First-principles data

We ran r²SCAN on HSE06 geometries on F incorporated on the O sublattice paired with Sr incorporated on the Hf sublattice in HfZrO4 in #7 (polar orthorhombic phase, Hf and Zr in alternate (001) planes, charge 0, spin 1/2, on the O site with 2 Hf and 1 Zr at a mean 2.11 Å, about C1 symmetry, nucleus: F with 1 Zr at 2.15 Å, 1 Hf at 2.17 Å, 1 Sr at 2.25 Å and 1 O at 2.35 Å, part of the defect, 5.23 Å from the atom with the most spin) (remark: this charge is never the stable one; the defect's images may have set the spin's place) and found that its Voronoi spin population of the atom is 0.001 electrons. When substitutional In paired with substitutional S in diamond-cubic Ge (at the measured lattice, charge 0, spin 1/2, about C3v symmetry, nucleus: Ge with 4 Ge at 2.45 Å, 7.93 Å from the atom with the most spin, mean of 6 alike) is calculated with DFT-HSE06 (remark: the cell is far too small for this state; sensitive to the k-mesh), the Voronoi spin population of the atom is 0.008 electrons, the s-orbital spin population in the atom's PAW sphere is 0.003 electrons and the local p-channel spin population (PAW-sphere projection) is 0.001 electrons. We ran PBEsol on HSE06 geometries on Ti incorporated on the Hf sublattice paired with Y incorporated on the Hf sublattice in polar orthorhombic HfO2 in #29 (charge 0, spin 1/2, about C1 symmetry, nucleus: Hf with 7 O at 2.08 to 2.20 Å, 2.13 Å from the atom with the most spin) (remark: a lower, rearranged state exists; the electron may be partly the host's own) and found that its Voronoi spin population of the atom is -0.006 electrons. We ran DFT-HSE06 on Sc on Zr's site next to interstitial H in monoclinic ZrO2 in P21/c (charge -1, spin 1/2, about C1 symmetry, nucleus: Zr with 7 O at 2.13 to 2.26 Å, with the most spin) (remark: this charge is never the stable one) and found that its Voronoi spin population of the atom is 0.357 electrons, its s-orbital spin population in the atom's PAW sphere is 0.029 electrons, its local p-channel spin population (PAW-sphere projection) is -0.001 electrons, its d contribution to the site's PAW-sphere spin magnetisation is 0.274 electrons and its f-projected spin magnetization within the atom's PAW sphere is 0.001 electrons. When Sc on Si's site in 3C-SiC in F-43m (3C polytype, charge 0, spin 1/2, about C3v symmetry, nucleus: Si with 4 C at 1.84 to 1.90 Å, 3.86 Å from the atom with the most spin, mean of 6 alike) is calculated with DFT-HSE06, the Voronoi spin population of the atom is 0.000 electrons. When Mn on Ti's site in rutile TiO2 in P42/mnm (charge +1, spin 2, about C1 symmetry, nucleus: Ti with 6 O at 1.91 to 2.07 Å, 2.92 Å from the atom with the most spin, mean of 2 alike) is calculated with DFT-HSE06 (remark: a lower, rearranged state exists), the Voronoi spin population of the atom is 0.001 electrons, the s-orbital spin population in the atom's PAW sphere is 0.002 electrons and the local p-channel spin population (PAW-sphere projection) is 0.001 electrons. When Ni incorporated on the Hf sublattice in zircon-type HfSiO4 (charge -2, spin 1, about C2v symmetry, nucleus: O with 1 Si at 1.61 Å, 1 Hf at 2.16 Å and 1 Ni at 2.20 Å, 2.2 Å from the atom with the most spin, mean of 2 alike) is calculated with r²SCAN on HSE06 geometries, the Voronoi spin population of the atom is 0.022 electrons. When Ag incorporated on the Ga sublattice in β-Ga2O3 in #12 (charge +1, spin 1/2, on the Ga site with 6 O at a mean 2.00 Å, about C1 symmetry, nucleus: Ag with 6 O at 1.98 to 2.22 Å, part of the defect, 2.15 Å from the atom with the most spin) is calculated with r²SCAN on HSE06 geometries, the Voronoi spin population of the atom is 0.316 electrons. When Hf incorporated on the Al sublattice in wurtzite AlN in #186 (charge -1, spin 1, about Cs symmetry, nucleus: Al with 4 N at 1.81 to 1.90 Å, 3.24 Å from the atom with the most spin, mean of 2 alike) is calculated with DFT-HSE06 (remark: the ground state is unsure), the Voronoi spin population of the atom is 0.020 electrons, the s-orbital spin population in the atom's PAW sphere is 0.008 electrons, the local p-channel spin population (PAW-sphere projection) is 0.008 electrons and the d contribution to the site's PAW-sphere spin magnetisation is 0.002 electrons. We ran r²SCAN on HSE06 geometries on Al incorporated on the Ga sublattice paired with Fe incorporated on the Ga sublattice in wurtzite GaN (charge 0, spin 5/2, about C1 symmetry, nucleus: Ga with 4 N at 1.94 to 1.95 Å, 3.2 Å from the atom with the most spin, mean of 2 alike) and found that its Voronoi spin population of the atom is 0.011 electrons. When Se on Si's site next to interstitial H in diamond cubic Si in Fd-3m (charge 0, spin 1/2, about C3v symmetry, nucleus: Si with 1 H at 1.53 Å and 3 Si at 2.33 Å, 4.59 Å from the atom with the most spin) is calculated with DFT-HSE06 (remark: the cell is far too small for this state), the Voronoi spin population of the atom is 0.006 electrons and the s-orbital spin population in the atom's PAW sphere is 0.003 electrons. We ran PBEsol on HSE06 geometries on Sn incorporated on the P sublattice in zinc-blende GaP (charge +1, spin 1, about C3v symmetry, nucleus: Sn with 4 Ga at 2.53 to 2.65 Å, part of the defect and with the most spin) (remark: the ground state is unsure) and found that its Voronoi spin population of the atom is 0.420 electrons. We ran r²SCAN on HSE06 geometries on P incorporated on the Si sublattice paired with the O vacancy in ZrSiO4 in #141 (charge 0, spin 1/2, about Cs symmetry, nucleus: Zr with 7 O at 2.15 to 2.29 Å, with the most spin) and found that its Voronoi spin population of the atom is 0.444 electrons. When substitutional Ir in C in #227 (charge 0, spin 1/2, about C3v symmetry, nucleus: Ir with 12 C at 1.84 to 2.58 Å, part of the defect and with the most spin) is calculated with DFT-HSE06, the Voronoi spin population of the atom is 0.299 electrons, the s-orbital spin population in the atom's PAW sphere is 0.023 electrons, the local p-channel spin population (PAW-sphere projection) is 0.042 electrons, the d contribution to the site's PAW-sphere spin magnetisation is 0.189 electrons and the f-projected spin magnetization within the atom's PAW sphere is -0.001 electrons. When W at an interstitial site in ZB GaAs (charge +2, spin 1, about C3v symmetry, nucleus: W with 4 Ga at 2.56 to 2.69 Å and 6 As at 2.78 to 2.85 Å, part of the defect and with the most spin) is calculated with DFT-HSE06, the Voronoi spin population of the atom is 1.446 electrons, the s-orbital spin population in the atom's PAW sphere is 0.089 electrons, the local p-channel spin population (PAW-sphere projection) is 0.003 electrons and the d contribution to the site's PAW-sphere spin magnetisation is 1.153 electrons.